The Li_Mg defect in orthopyroxene magnesium metagermanate was studied in the study of a defect (r2SCAN, against HSE06's band edges, with one trapped carrier's self-interaction removed), where its defect's formation energy in mid-gap, under the growth that favours it equals 0.86 eV. Within the study of a defect (r2SCAN+rVV10, against HSE06's band edges), the S_i defect in Ga4Sb3As in P-43m is found to have a defect's formation energy in mid-gap, under the growth that favours it of 2.24 eV and an interstitial's formation energy in mid-gap, from its element of 1.11 eV. The Pd_Ag defect in Ca2AgTaO6 in P21/m was studied in the study of a defect (r2SCAN, against HSE06's band edges), where its defect's formation energy in mid-gap, under the growth that favours it equals -0.02 eV. The Sc_Zr defect in ferroelectric orthorhombic zirconia was studied in the study of a defect (r2SCAN, against HSE06's band edges), where its defect's formation energy in mid-gap, under the growth that favours it equals -0.15 eV and its defect's formation energy in mid-gap on its cheapest site, under the growth that favours it equals -0.15 eV. Within the study of a defect (r2SCAN, against HSE06's band edges, with one trapped carrier's self-interaction removed), the Li_i defect in Ag4CdGe2S7 in Cc is found to have a defect's formation energy in mid-gap, under the growth that favours it of 0.59 eV and an interstitial's formation energy in mid-gap, from its element of -1.63 eV. The Li_i defect in Cu2InGaTe2Se2 in C2 was studied in the study of a defect (r2SCAN+rVV10, against HSE06's band edges), where its defect's formation energy in mid-gap, under the growth that favours it equals 1.06 eV and its interstitial's formation energy in mid-gap, from its element equals -0.85 eV. Within the study of a defect (r2SCAN, against HSE06's band edges), the Si_As defect in Be2SnGeAs4 in I-4 is found to have a defect's formation energy in mid-gap, under the growth that favours it of 1.00 eV and a defect's formation energy in mid-gap on its cheapest site, under the growth that favours it of 1.00 eV. Within the study of a defect (r2SCAN, against HSE06's band edges), interstitial H in Al4SiC4 in P63mc is found to have a defect's formation energy in mid-gap, under the growth that favours it of 1.25 eV.